HSE06 predicts that SnGe3 (space group I-42d) (remark: doubtful) has a calculated minimum direct band gap of 0.273 eV.
r²SCANh predicts that Ca2HFBr2 (space group P-4m2) has a calculated minimum direct band gap of 5.521 eV.
HSE06 gives wurtzite beryllium monoxide (space group P6_3mc) a calculated minimum direct band gap of 9.506 eV. In the lab, BeO (P63mc) shows a band gap of 10.6 eV.
LAK predicts that In2AlP2As (space group Cm) has a calculated minimum direct band gap of 1.894 eV.
PBEsol+SOC gives MgAg2ZrSe4 (space group I-4) a calculated minimum direct band gap of 1.920 eV.
r2SCAN predicts that Cs2GeClBr3 (space group Immm) has a calculated minimum direct band gap of 1.512 eV.
M06-SX predicts that KAsS3 (space group Immm) has a calculated minimum direct band gap of 2.785 eV.
DD-RSH-CAM gives Cs2HfClBr5 (space group I4mm) a calculated minimum direct band gap of 5.875 eV.
r2SCAN predicts that BeTe (space group F-43m) (+6.75% shear strain between [110] and [001]) has a calculated minimum direct band gap of 3.253 eV. Measurements on unstrained BeTe (zinc blende, F-43m) find a smallest direct gap of 4.1 eV (300 K, optical reflection).
HSE06+D3 gives C5H8Te3 (space group C2/c) a calculated minimum direct band gap of 1.654 eV and a harmonic average of the effective mass of holes over crystal directions of 1.543 m0.
r2SCAN predicts that germanium disulphide (GeS2) (space group I-42d) (under biaxial strain of -1% in the (100) plane) has a calculated minimum direct band gap of 3.166 eV.
M06 predicts that Cd2Zn3Se3Te2 (space group R3m) has a calculated minimum direct band gap of 1.216 eV.
HSE06 predicts that InAl3Sb2As2 (space group R3m) has a calculated minimum direct band gap of 0.337 eV.
rev-vdW-DF2 gives Ga3AlSe2S2 (space group P3m1) (+1.2% uniaxial deformation along [1-100]) a calculated minimum direct band gap of 1.237 eV.
HSE06 gives calcium bismuth tantalate (CaBi2Ta2O9) (space group I4/mmm) a calculated minimum direct band gap of 4.123 eV and a median optical excitation energy of 7.965 eV.
HSE06+D3(BJ) gives C11H20P2O3 (space group P1) a calculated minimum direct band gap of 4.505 eV.